Calculated properties

compound, system, functional, remark, Bader atomic charge of Al [e], total ligand charge by Bader partitioning [e], "Δz(Al), outward positive [Å]", shortest bond length between the Al atom and the surface [Å], number of surface bonds retained by the Al atom
α-AlF3(01-12) at its sixfold site, "top Al atom (originally bonded to 6 F) carrying 2 tfac (the surface has 2 F fewer; tfac = trifluoroacetylacetonate), 1.92 nm² cell", r²SCAN+rVV10, a state may be metastable, 2.65, -1.68, -0.16, 1.77, 4